Calculated properties

According to PBE, antifluorite K2Se (space group Fm-3m) has a Voigt–Reuss–Hill shear modulus of 8.48 GPa, a Young's modulus (Voigt–Reuss–Hill average) of 21.61 GPa, an elastic stiffness constant C11 of 29.14 GPa, an elastic stiffness constant C12 of 9.34 GPa, an elastic stiffness constant C44 of 7.64 GPa and a Poisson's ratio (Hill) of 0.274.

At the PET-OMat-S (machine-learned potential) level, SiGe4C (space group No. 8) shows a Voigt–Reuss–Hill shear modulus of 34.04 GPa, a Young's modulus (Voigt–Reuss–Hill average) of 86.31 GPa, a highest Γ-point phonon frequency of the simulation cell of 769.2 cm-1, a Poisson's ratio (Hill) of 0.268, a vL (polycrystal) of 4.786 km/s and a speed of sound (shear waves, polycrystal) of 2.695 km/s.